Task: estimate the r2SCAN+rVV10 with HSE06 band edges result for a Si-for-Sb substitution in rhombohedral antimony telluride (space group R-3m) (optimal growth conditions for doping, Si at -0.02 eV and Sb at 0 eV on a chemical-potential scale where the pure elements are 0) (remark: an unsure finite-size correction; not checked against measurements).
Answer: energy of formation for net charge -1 with the electron chemical potential at the VBM 0.85 eV and formation energy (EF = Eg/2) 0.63 eV

Q: What does HSE06 give for a B-for-P substitution in ordered InAs0.25P0.75 (space group P-43m) (ordered alloy, elemental reference states for all atomic chemical potentials) (remark: not converged with the cell's size; not checked against measurements)?
A: The energy of formation for net charge 0 with the electron chemical potential at the VBM is 4.07 eV.

Q: What does r2SCAN with HSE06 band edges + a polaron self-interaction correction give for a Hf-for-Nb substitution in ferroelectric lithium niobate (space group R3c) (optimal growth conditions for doping, Hf at -9.21 eV and Nb at -7.72 eV on a chemical-potential scale where the pure elements are 0) (remark: not checked against measurements)?
A: The energy of formation for net charge 0 with the electron chemical potential at the VBM is 2.10 eV.

Task: estimate the r2SCAN with HSE06 band edges result for Ru in an interstitial position in trigonal yttrium oxyfluoride (best-case growth conditions for incorporation, μ_Ru = 0 eV with the elemental standard state as zero) (remark: a lower state may be missing; an unsure finite-size correction; not checked against measurements).
Answer: energy of formation for net charge +5 with the electron chemical potential at the VBM -4.75 eV, energy of formation for net charge +4 with the electron chemical potential at the VBM -4.36 eV and energy of formation for net charge +3 with the electron chemical potential at the VBM -3.79 eV

Q: What does r2SCAN with HSE06 band edges give for a Ru-for-B substitution in c-boron nitride (optimal growth conditions for doping, Ru at 0 eV and B at -1.6 eV on a chemical-potential scale where the pure elements are 0) (remark: not converged with the cell's size; an unsure finite-size correction; not checked against measurements)?
A: The energy of formation for net charge +2 with the electron chemical potential at the VBM is 5.92 eV.

Task: estimate the r2SCAN+rVV10 with HSE06 band edges result for a C-for-Sb substitution in cubic gallium antimonide (optimal growth conditions for doping, C at 0 eV and Sb at -0.42 eV on a chemical-potential scale where the pure elements are 0) (remark: an unsure finite-size correction; not checked against measurements).
Answer: energy of formation for net charge -1 with the electron chemical potential at the VBM 2.52 eV and formation energy (EF = Eg/2) 2.08 eV

Q: What does r2SCAN with HSE06 band edges give for interstitial Ru in YAG (Y3Al5O12) (space group Ia-3d) (in the growth that favours it most, with chemical potentials relative to the elements of 0 eV for Ru) (remark: a lower state may be missing; an unsure finite-size correction; not checked against measurements)?
A: The energy of formation for net charge +6 with the electron chemical potential at the VBM is -4.20 eV, the energy of formation for net charge +5 with the electron chemical potential at the VBM is -4.64 eV, the energy of formation for net charge +4 with the electron chemical potential at the VBM is -3.72 eV and the energy of formation for net charge +3 with the electron chemical potential at the VBM is -2.28 eV.

Q: What does HSE06 give for W in an interstitial position in fluorite calcium fluoride (chemical potentials referenced to the elemental phases) (remark: a lower state may be missing; a hybrid suits this metal reservoir poorly; not checked against measurements)?
A: The energy of formation for net charge 0 with the electron chemical potential at the VBM is 11.76 eV.